{"formula": "YbClF", "sg": "P4/nmm", "xc": "r2SCAN meta-GGA", "dω/dP of the highest-frequency phonon [cm-1/GPa]": 5.1, "Grüneisen parameter of the highest-frequency mode": 0.96, "minimum of −∂ln ω_i/∂ln V over modes with ω_i ≥ 50 cm-1": 0.96, "bulk modulus B [GPa]": 63}